Calculated properties

Q: What does transition-state theory on HSE06-D3(BJ)//r²SCAN+rVV10 give for the reaction [C4H6O2]H* + RuO4 → [C4H6O2]ORuO2(OH)* at a full inhibitor layer of butanoic acid (bound by nPrCOOH + NH2* → C4H7O2* + NH3; 4.3 per nm²) on a-Si3N4 slab terminated by NH2 (4.3 nm⁻²) and NH (4.3 nm⁻²) (1.16 nm² cell, gas at 10 Pa) (remark: not checked against measurements; its edge-sharing tetrahedra may be unusually reactive; its electronic state is in doubt; one patch of a glass that a learned potential made; the slab has a lower form; with estimated vibrations)?
A: The Arrhenius activation energy at 250 °C, relative to the adsorbed state is 0.95 eV, the log10 of the first-order rate constant for reaction of the adsorbed species, in s⁻¹, at 250 °C is 3.3, the log kb (base 10, backward reaction, s⁻¹) at 250 °C is -11.8 and the log10 of the probability of reaction per gas-surface collision at 250 °C is -8.0.

Task: estimate the transition-state theory on rev-vdW-DF2//r²SCAN+rVV10 result for the reaction Ru(EtCp)2 → C14H17Ru* + H* (by C-H scission, and then H2O leaves to the gas; Ru(EtCp)2 = bis(ethylcyclopentadienyl)ruthenium) at a full inhibitor layer of acetylacetone (enol) (bound by Hacac + OH* → C5H7O2* + H2O; 2.8 per nm²) on native oxide of Co metal (wurtzite CoO(0001) model, 5.7 bridging OH groups per nm²) (1.40 nm² cell, gas at 10 Pa) (remark: not checked against measurements; from a constrained structure, not a true saddle; other bonds change too; the highest top is that of the by-product's leaving; the true top may be higher; this method nearly closes the oxide's gap; with estimated vibrations).
Answer: Arrhenius activation energy at 250 °C, relative to the adsorbed state 2.91 eV, log10 of the first-order rate constant for reaction of the adsorbed species, in s⁻¹, at 250 °C -14.9 and log10 of the probability of reaction per gas-surface collision at 250 °C -27.6

Q: What does transition-state theory on rev-vdW-DF2//r²SCAN+rVV10 give for the reaction O-H* + MoO2Cl2 → O-MoO2Cl* + HCl at a full inhibitor layer of acetic acid (bound by AcOH + OH* → C2H3O2* + H2O; 5.4 per nm²), less one molecule per cell, on amorphous Al2O3 with 7.2 OH/nm² (1.11 nm² cell, gas at 10 Pa) (remark: not checked against measurements; one patch of a glass that a learned potential made; the reference layer relaxed to a lower form; the slab has a lower form; with estimated vibrations)?
A: The Arrhenius activation energy at 400 °C, relative to the adsorbed state is 1.37 eV, the log10 of the first-order rate constant for reaction of the adsorbed species, in s⁻¹, at 400 °C is 3.0, the log kb (base 10, backward reaction, s⁻¹) at 400 °C is 8.9, the Arrhenius activation energy for desorption of the gaseous product at 400 °C is 0.37 eV, the decadic logarithm of the rate constant for release of the gaseous product from the surface in s⁻¹ at 400 °C is 12.8 and the log10 of the probability of reaction per gas-surface collision at 400 °C is -8.2.

Task: estimate the transition-state theory on optB88-vdW//r²SCAN+rVV10 result for the reaction O-H* + Hf(NMe2)4 → O-Hf(NMe2)3* + HNMe2 (Hf(NMe2)4 = tetrakis(dimethylamido)hafnium) at a full inhibitor layer of trimethoxy(propyl)silane (bound by Si(nPr)(OMe)3 + H* → SiC5H13O2* + CH4O; 2.0 per nm²), less one molecule per cell, on amorphous TiO2 with 4.1 OH/nm² (1.46 nm² cell, gas at 10 Pa) (remark: not checked against measurements; from a constrained structure, not a true saddle; one patch of a glass that a learned potential made; with estimated vibrations).
Answer: Arrhenius activation energy at 250 °C, relative to the adsorbed state 0.14 eV, log10 of the first-order rate constant for reaction of the adsorbed species, in s⁻¹, at 250 °C 7.9, log kb (base 10, backward reaction, s⁻¹) at 250 °C 1.6 and log10 of the probability of reaction per gas-surface collision at 250 °C -0.4

Q: What does transition-state theory on optB88-vdW//r²SCAN+rVV10 give for the reaction O-H* + Mo(PhEt)2 → O-Mo(PhEt)(PhEt·H)* (Mo(PhEt)2 = bis(ethylbenzene)molybdenum) on amorphous SiO2 with 4.1 OH/nm² (1.45 nm² cell, gas at 10 Pa) (remark: r2SCAN+rVV10 missed its lab check on sticking probabilities; a lower path may exist; an approximate top, which may be no true saddle; one patch of a glass that a learned potential made; the slab has a lower form)?
A: The Arrhenius activation energy at 250 °C, relative to the adsorbed state is 0.93 eV, the log10 of the first-order rate constant for reaction of the adsorbed species, in s⁻¹, at 250 °C is 3.8, the log kb (base 10, backward reaction, s⁻¹) at 250 °C is 4.3 and the log10 of the one-way (forward) rate per site in s⁻¹ at 250 °C, with no reverse reaction is 2.1.

Q: What does transition-state theory on ωB97M-V//r²SCAN+rVV10 give for the reaction [C4H10O3P]H* + Hf(NMe2)4 → [C4H10O3P]Hf(NMe2)3* + HNMe2 (Hf(NMe2)4 = tetrakis(dimethylamido)hafnium) at a full inhibitor layer of butylphosphonic acid (bound by BuPO3H2 + OH* → PC4H10O3* + H2O; 3.3 per nm²) on amorphous HfO2 with 6.7 OH/nm² (1.19 nm² cell, gas at 10 Pa) (remark: not checked against measurements; from a constrained structure, not a true saddle; one patch of a glass that a learned potential made; the top may be a constrained point on the way into the layer; with estimated vibrations)?
A: The Arrhenius activation energy at 250 °C, relative to the adsorbed state is 0.38 eV, the log10 of the first-order rate constant for reaction of the adsorbed species, in s⁻¹, at 250 °C is 3.8, the log kb (base 10, backward reaction, s⁻¹) at 250 °C is 2.5 and the log10 of the probability of reaction per gas-surface collision at 250 °C is -7.9.

Task: estimate the transition-state theory on rev-vdW-DF2//r²SCAN+rVV10 result for the reaction Mo(NtBu)2(NMe2)2 → Mo(NtBu)2(NMe2)* + NMe2* (Mo(NtBu)2(NMe2)2 = bis(tert-butylimido)bis(dimethylamido)molybdenum) at a full inhibitor layer of 3-hexyne (bound by hexyne → C6H9* + ½ H2; 2.8 per nm²) on bare TiN(100) (1.78 nm² cell, gas at 10 Pa) (remark: not checked against measurements; an unconfirmed saddle; its electronic state is in doubt; the inhibitors move aside, over an unknown barrier; with estimated vibrations).
Answer: Arrhenius activation energy at 250 °C, relative to the adsorbed state 2.38 eV, log10 of the first-order rate constant for reaction of the adsorbed species, in s⁻¹, at 250 °C -14.3 and log10 of the one-way (forward) rate per site in s⁻¹ at 250 °C, with no reverse reaction -25.1

Q: What does transition-state theory on rev-vdW-DF2//r²SCAN+rVV10 give for the reaction [C4H9S]* + MoO2Cl2 → Cl* + [C4H9S]MoO2Cl at a full inhibitor layer of butanethiol (bound by BuSH + OH* → C4H9S* + H2O; 3.1 per nm²), less one molecule per cell, on amorphous Ta2O5 with 4.7 OH/nm² (1.27 nm² cell, gas at 10 Pa) (remark: not checked against measurements; one patch of a glass that a learned potential made; the slab has a lower form; with estimated vibrations)?
A: The Arrhenius activation energy at 400 °C, relative to the adsorbed state is 0.39 eV, the log10 of the first-order rate constant for reaction of the adsorbed species, in s⁻¹, at 400 °C is 10.0, the log kb (base 10, backward reaction, s⁻¹) at 400 °C is 9.4 and the log10 of the probability of reaction per gas-surface collision at 400 °C is -2.2.

Q: What does transition-state theory on rev-vdW-DF2//r²SCAN+rVV10 give for the reaction Ru(tmm)(CO)3 → C7H5O3Ru* + H* (by C-H scission; Ru(tmm)(CO)3 = tricarbonyl(trimethylenemethane)ruthenium) at a full inhibitor layer of (dimethylamino)trimethylsilane (bound by SiMe3(NMe2) → SiC5H14N* + ½ H2; 2.0 per nm²) on W(110) (clean surface) (1.48 nm² cell, gas at 10 Pa) (remark: not checked against measurements; with estimated vibrations)?
A: The Arrhenius activation energy at 250 °C, relative to the adsorbed state is 0.72 eV, the log10 of the first-order rate constant for reaction of the adsorbed species, in s⁻¹, at 250 °C is 3.4, the log kb (base 10, backward reaction, s⁻¹) at 250 °C is 6.1 and the log10 of the probability of reaction per gas-surface collision at 250 °C is -12.5.

Q: What does transition-state theory on r²SCAN+rVV10 give for the reaction Mo(CO)6 → Mo(CO)5* + CO* at a full inhibitor layer of 2,2,6,6-tetramethyl-3,5-heptanedione (enol) (bound by Hthd → C11H19O2* + ½ H2; 1.3 per nm²) on Mo(110) (clean surface) (1.54 nm² cell, gas at 10 Pa) (remark: not checked against measurements; from a constrained structure, not a true saddle; the rate leaves out the wait in a deeper state, so may be far too fast; the top may be a constrained point on the way into the layer; with estimated vibrations)?
A: The Arrhenius activation energy at 250 °C, relative to the adsorbed state is 0.16 eV, the log10 of the prefactor of the reaction from the adsorbed state in s⁻¹ at 250 °C is 13.5, the log10 of the first-order rate constant for reaction of the adsorbed species, in s⁻¹, at 250 °C is 11.9, the log kb (base 10, backward reaction, s⁻¹) at 250 °C is -28.9 and the log10 of the probability of reaction per gas-surface collision at 250 °C is -1.8.

Q: What does transition-state theory on rev-vdW-DF2//r²SCAN+rVV10 give for the reaction MoCl5 → MoCl4* + Cl* at a full inhibitor layer of acetic acid (bound by AcOH → C2H3O2* + ½ H2; 6.7 per nm²), less one molecule per cell, on Cu(111) (clean surface) (1.48 nm² cell, gas at 10 Pa) (remark: not checked against measurements; from a constrained structure, not a true saddle; the adsorbed precursor is ionized, so this holds only at about one per cell; the inhibitors move aside, over an unknown barrier; the top may be a constrained point on the way into the layer; with estimated vibrations)?
A: The Arrhenius activation energy at 400 °C, relative to the adsorbed state is 0.32 eV, the log10 of the first-order rate constant for reaction of the adsorbed species, in s⁻¹, at 400 °C is 10.7 and the log10 of the one-way (forward) rate per site in s⁻¹ at 400 °C, with no reverse reaction is 4.1.

Q: What does transition-state theory on optB88-vdW//r²SCAN+rVV10 give for the reaction Hf(NMe2)4 → C8H23HfN4* + H* (by C-H scission; Hf(NMe2)4 = tetrakis(dimethylamido)hafnium) on clean CoSi2(111) terminated by a Si-Co-Si trilayer (1.10 nm² cell, gas at 10 Pa) (remark: r2SCAN+rVV10 missed its lab check on sticking probabilities; with estimated vibrations)?
A: The Arrhenius activation energy at 250 °C, relative to the adsorbed state is 1.22 eV, the log10 of the first-order rate constant for reaction of the adsorbed species, in s⁻¹, at 250 °C is 1.4, the log kb (base 10, backward reaction, s⁻¹) at 250 °C is 9.6 and the log10 of the probability of reaction per gas-surface collision at 250 °C is 0.0.